aluminum arsenide (space group F-43m), γ-line for a rigid shift of 1/2[1-10] on the (111) plane, shuffle set, free-hole concentration of 10×10²⁰ cm⁻³ | r²SCAN (remark: not checked against measurements) | unstable SFE with out-of-plane relaxation only 1174 mJ/m² | normalized displacement at the GSFE curve maximum, with atoms relaxed only normal to the fault plane 0.5 | τ_max (relaxed only along the normal) 9.91 GPa
wurtzite GaN with Sc on 33.3% of the cation sites, (0001) film at +3% biaxial strain, one quasi-random Ga32Sc16N48 cell | PBEsol (remark: not checked against measurements) | static dielectric constant in the c-plane, strain-clamped 12.09 | static relative permittivity ε_r along c at constant strain 16.96
Si(100)-(2×1), with one H on each dimer atom, band of the Ru-C stretch of CH bonded to two C and Ru (the higher in wavenumber of 2 such; one mode per cell) at the reacting site after the step Si-H* + RuCp2 → Si-Ru(C5H5)* + CpH, 1.2 nm² cell | PBEsol (remark: not checked against measurements; the product may have lower forms; rough, from few k-points) | IR intensity per cell summed over both in-plane directions 16 km/mol
polar orthorhombic (Pca21) Hf0.5Zr0.5O2 with Ti on 18.8% of the cation sites, stress-free, one quasi-random Hf13Zr13Ti6O64 cell, single domain, axis 1 the long one and 3 along the polarization as counted from fluorite | LDA (remark: not checked against measurements) | elastic constant C11 354 GPa | elastic constant C22 388 GPa | elastic constant C33 372 GPa | elastic constant C23 123 GPa | elastic constant C13 97 GPa | elastic constant C12 135 GPa
niobium metal (space group Im-3m), substitutional Ti | optB86b-vdW on r2SCAN geometries (remark: not checked against measurements) | Ti defect formation energy (reference: elemental bulk Ti) 0.07 eV
TaN (space group P-6m2), free-standing 0.73 nm diameter [10-10] nanowire, 20 atoms per repeat, as Ta10N10 | PBEsol on rescaled r2SCAN geometries | electronic DOS per atom at the Fermi energy (smearing applied, Fermi energy in the bandgap) 0.221 states/(eV atom)
4H-silicon carbide, C-site Cl complexed with a H interstitial, 4H host, defect charge -1, C1 with pseudo-Cs symmetry | RPBE at r2SCAN's lattice | length of the shortest H–Si bond at the defect center 1.510 Å
boron- and lanthanum-codoped wurtzite AlN, with 12.5% and 12.5% of cation sites occupied, respectively, 0 GPa, Al36B6La6N48 quasirandom supercell, single configuration, one polar domain | LDA (remark: the same calculation in r2SCAN+rVV10 missed its lab check) | effective d33,f of a film clamped by its substrate, along c 6.42 pm/V
Lu-substituted wurtzite AlN (16.7% cation-site substitution), (0001) layer, +1% biaxial strain, one quasi-random Al40Lu8N48 structure, lowest polarization-inversion path found with no constraint on the path, 48 formula units | HSE06 on r2SCAN+rVV10 geometries (remark: not checked against measurements) | polarisation switching barrier 68.7 meV per formula unit
OH-terminated amorphous SiO2 (4.1 OH nm⁻²), band of the symmetric C-H stretch of CH3 bonded to Si (2 modes per cell) at the reacting site before the step O-H* + O-SiMe2(NMe2)* → (O)2SiMe2* + HNMe2 (earlier: SiMe2(NMe2)2 binds at O-H and loses NMe2 as HNMe2), lateral cell size 1.5 nm² | PBEsol (remark: one small patch, and a learned potential made the glass) | mean bond length ⟨r⟩ of the stretching bonds 1.104 Å
Σ13 (320)[001] symmetric tilt grain boundary in rock-salt TiN | r²SCAN (remark: not checked against measurements) | W_sep 2.26 J/m2
surface reaction Co(CO)(NO)(ads) → Co(NO)(ads) + CO(ads) on Co/Si-terminated CoSi(100) with preadsorbed Si at a coverage of 15.4 nm⁻², simulation cell of 1.17 nm² in the surface plane | harmonic transition-state theory on r2SCAN+rVV10//rev-vdW-DF2 (remark: the same calculation in rev-vdW-DF2 missed its lab check on clean surfaces' barriers; the surface itself rearranges; the slab's lower magnetic state isn't used) | log10 of the reverse rate constant in s⁻¹ at 300 °C, per site at unit coverages 4.1
reaction ZrHCl2(g) → ZrHCl(g) + Cl(g) | r2SCAN-D4//ωB97X-D3(BJ) (remark: not checked against measurements) | bond dissociation energy D_0 5.32 eV
the second transition state in the aqueous cleavage of the Si-O bond of Si(OH)2F-OH by HF, 3 further explicit waters, etchant at 1 mol/L, associative path; at this point: H transfer | B3LYP-D4/C-PCM | interatomic distance r(Si-O) for the bond to the departing group 1.711 Å | imag. freq. (abs. value) 341 cm-1
reactant complex of the gas-phase ligand exchange Ir(C2H4)2Cp + AlCl3 → Ir(C2H4)2Cl + AlCpCl2, S = 0 | ωB97M-V//ωB97X-D3(BJ) (remark: not checked against measurements) | enthalpy relative to the separated reactants at 298 K -132.8 kJ/mol
gaseous Fe(CO)3(SMe2), name: tricarbonyl(dimethyl sulfide)iron | ωB97X-D3(BJ) (remark: a ground state's spin is unsure) | q_Hirshfeld(Fe) -0.06 e | Hirshfeld group charge per coordinated carbonyl -0.08 e | Hirshfeld charge on the dimethyl sulfide ligand 0.28 e | Hirshfeld atomic spin population of iron 1.88 | sum of the C and O Hirshfeld spin populations in each carbonyl ligand 0.01 | Hirshfeld spin population on the dimethyl sulfide ligand 0.11
bare Ru(0001), reaction AlMe3 → AlMe2* + Me* (AlMe3 = trimethylaluminium) at a full inhibitor layer of acetic acid (bound by AcOH → C2H3O2* + ½ H2; 7.6 per nm²), less one molecule per cell,, 1.57 nm² cell, gas at 10 Pa | transition-state theory on rev-vdW-DF2//r2SCAN+rVV10 (remark: not checked against measurements; from a constrained structure, not a true saddle; the product can fall back, so it assumes a further step that takes 1 s; the top may be a constrained point on the way into the layer; with estimated vibrations) | log₁₀ of the net reaction rate per surface site (s⁻¹) at 150 °C, side reactions ignored 0.6 | log₁₀ of the net reaction rate per surface site (s⁻¹) at 250 °C, side reactions ignored -1.0 | log₁₀ of the net reaction rate per surface site (s⁻¹) at 350 °C, side reactions ignored -3.1
[Ru(H2O)6]³⁺(aq) + NCS⁻(aq) ⇌ [Ru(NCS)(H2O)5]²⁺(aq) + H2O, ligand, in any protonation state: thiocyanate | ωB97M-V/SMD//B3LYP-D4 with 12 explicit outer waters (remark: this method missed its lab check; the method's mean absolute error on like measurements is 1.8 log units) | log10 K_assoc at T = 25 °C 4.8 | Δ_rG⦵(25 °C) -27.5 kJ/mol
Σ41 (540)[001] symmetric tilt grain boundary in CsCl-type IrAl | PBEsol (remark: not checked against measurements; a lower structure may exist; may depend on the cell's size) | W_sep 3.19 J/m2
a single Ru adatom on Mo(110) with Al in a quarter of its top layer | transition-state theory on PBEsol with r2SCAN+rVV10's prefactor (remark: not checked against measurements; the added element's arrangement is assumed) | hop frequency per pathway in the easiest direction at 25 °C 1.2e-05 s⁻¹ | hop frequency per pathway in the easiest direction at 100 °C 0.033 s⁻¹ | hop frequency per pathway in the easiest direction at 250 °C 280 s⁻¹ | hop frequency per pathway in the easiest direction at 400 °C 42000 s⁻¹
bare Ir(111) slab, C atom (in C9H15Pt; bonded to H, 2 C and Pt; one of 2 alike) of the adsorbed product of the step Pt(MeCp)Me3 → C9H15Pt* + H* (Pt(MeCp)Me3 dissociates at a C-H bond of the ring's methyl), θ = 0.98 nm⁻² | PBEsol ΔSCF on r2SCAN+rVV10 geometries (remark: its lab check passed, but had no case like this; the product may have lower forms) | C 1s core-level binding energy relative to E_F (calibrated against one experimental peak) 284.75 eV
polar orthorhombic (Pca21) ZrO2 with Zn on 3.12% of the cation sites and compensating vacancies on 1.56% of the O sites, zero stress, single Zr31ZnO63 SQS, lowest-energy unconstrained switching path found, 32 f.u. reversed | r2SCAN+rVV10 (remark: not checked against measurements) | polarisation switching barrier 24.8 meV per formula unit
bare NiAl(110), O atom (bonded to H and C, and to Al of the surface) of intact adsorbed MeOH, coverage 1.08 per nm² | RPBE ΔSCF on r2SCAN+rVV10 geometries (remark: its lab check passed, but had no case like this) | O 1s core-level binding energy relative to E_F (calibrated against one experimental peak) 533.85 eV
CH3F adsorbed on amorphous HfO2 with 6.7 OH per nm², coverage 0.84 per nm², intact | rev-vdW-DF2//r2SCAN+rVV10 (remark: not checked against measurements; one small patch, and a learned potential made the glass) | adsorption energy E_ads (negative = exothermic) -0.48 eV
reaction AlH3I* + Cu* → AlH2I* + CuH* on Cu(111) | optB88-vdW//rev-vdW-DF2 (remark: this method puts whole depositions too far uphill; a bond is so stretched that an adsorbate may be little more than its pieces) | reaction energy with each species adsorbed separately 0.02 eV
*AlCl3F → *AlCl3 + *F on Al3Ta(110) (Al-terminated) | optB88-vdW//rev-vdW-DF2 (remark: the same calculation in rev-vdW-DF2 missed its lab check) | activation energy from the adsorbed reactant 0.34 eV
boundary self-diffusion in fcc Al along the Σ5 (310)[001] STGB | r²SCAN (remark: this method missed its lab check) | activation energy Q for diffusion parallel to [001], incl. any defect formation 0.69 eV | activation energy Q for diffusion parallel to [1-30], incl. any defect formation 1.02 eV | activation energy difference relative to bulk diffusion, along the easiest direction -0.83 eV
hydrolysis of the Si–Br bond in SiH2(SiH3)–Br (a cluster model of halogen-etched silicon) in aqueous solution, in neat water with 3 additional explicit waters, associative route | LC-ωPBE-D3(BJ)/SMD//B3LYP-D4 (remark: this method missed its lab check; rough, as its top isn't a saddle) | overall free-energy barrier ΔG‡ (25 °C, largest climb from the reactants or any earlier minimum) 24.5 kJ/mol | base-10 logarithm of the per-bond Eyring rate (s⁻¹) in neat water at 25 °C 8.5
β-Si3N4(10-10) with 4.5 NH2 and 4.5 NH per nm², recoil ejection of Si(NH2) from the surface, kick along the outward normal to the group Si(NH2) as a whole, which has 3 Si-N bonds to the surface and whose Si lies 2.23 Å below the highest atom, 1.32 nm² cell at 0 K, one trajectory after a recoil of 18.95 eV | r2SCAN molecular dynamics | potential energy change ΔV at 5.92 fs along the trajectory 2.28 eV | potential energy change ΔV at 11.97 fs along the trajectory 6.07 eV | potential energy change ΔV at 19.59 fs along the trajectory 9.94 eV | potential energy change ΔV at 29.4 fs along the trajectory 12.27 eV | potential energy change ΔV at 40.43 fs along the trajectory 13.02 eV | potential energy change ΔV at 52.43 fs along the trajectory 12.86 eV
the gas-phase ion-pair formation e⁻ + ZrCp(OH) → Zr(OH)⁺ + Cp⁻ + e⁻ | CCSD(T)//ωB97X-D3(BJ) (remark: not checked against measurements) | minimum energy thermochemically required for the reaction at 0 K 9.08 eV
monoclinic gallia, O-site Se, 3-coordinated O site shared by two Ga octahedra, 1×10²⁰ uncharged defects per cm³, orientational average | HSE06 (partly with r2SCAN force constants) + T-matrix and Boltzmann transport (remark: the same calculation in r2SCAN missed its lab check; probably a little high, from the phonon mesh) | relative lowering of the 300 K lattice thermal conductivity 12 % | excess thermal resistivity at 300 K 8.6 m K/kW
hafnium disilicide (space group Cmcm), Si vacancy | RPBE + transition-state theory with r2SCAN vibrations (remark: the same calculation in r2SCAN missed its lab check on diffusion in compounds) | log10 D_d ∥ a (defect diffusivity in cm²/s, T = 300 °C) -13.2